DFT results

α-cristobalite SiO2(101), θ(F) = 4.9 nm⁻², ligand transfer F* + SiCl(CH3)3 → Cl* + SiF(CH3)3, which hands Cl to a top Si atom (originally bonded to 3 O and 1 F), A = 1.63 nm² per surface cell / ωB97M-V//r²SCAN+rVV10 with a CCSD(T) cluster correction (remark: r2SCAN+rVV10 missed its lab check on barriers) / energy barrier from the adsorbed state 2.11 eV / apparent activation barrier relative to the separated reactants 1.66 eV / transition-state energy relative to the adsorbed products 1.84 eV / effective activation energy E_a,eff (largest uphill climb from any state to a later one, desorption included) 2.11 eV
Si(100)-(2×1) with two H per dimer, one on each dimer atom, reaction Si-H* + MoOCl4 → Si-Cl* + MoHOCl3, slab cell with a surface area of 1.18 nm² / HSE06-D3(BJ)//r²SCAN+rVV10 (remark: r2SCAN+rVV10 missed its lab check on barriers; an electron probably moves on adsorption; its electronic state is in doubt) / reaction barrier from the adsorbed state 0.75 eV
otherwise clean Si0.5Ge0.5(001)-(2×1) coherently strained to Si (−2.0% strain), reaction H* + H* → H2(g) (recombinative desorption) at the two atoms of one dimer (Si-H and Ge-H), lateral cell area of 2.36 nm² / rev-vdW-DF2//r²SCAN+rVV10 (remark: r2SCAN+rVV10 missed its lab check on barriers; a higher saddle may lie on the way; one random arrangement of the alloy; other bonds change too; the reference surface relaxed to a lower form; the surface rearranged as it relaxed) / activation energy barrier (E_a) 1.86 eV / energy barrier of the reverse surface reaction, from adsorbed products 0.61 eV